DFT results

Compound, Theory, Remark, Result
cubic NbRuSb (110)/cubic BAs (110) interface, r2SCAN+rVV10, -, W_sep 2.03 J/m²; minimum interfacial distance 2.22 Å; dipole-induced potential shift at the interface -0.80 eV
tetragonal CdAs₂ (100)/rhombohedral InBO₃ (101̄4) interface, r2SCAN+rVV10, -, W_sep 0.72 J/m²; minimum interfacial distance 2.22 Å; dipole-induced potential shift at the interface -0.48 eV
P-3m1 Nd2O2S(01-11) on P-4m2 InGaSb2(100) [zincblende (110)], r2SCAN+rVV10, -, W_sep 0.37 J/m²; minimum interfacial distance 2.27 Å; dipole-induced potential shift at the interface -0.74 eV
P-3m1 Ag2F(10-10) on I-42d CaGeN2(101), r2SCAN+rVV10, this method failed a lab check: work of separation, W_sep 2.19 J/m²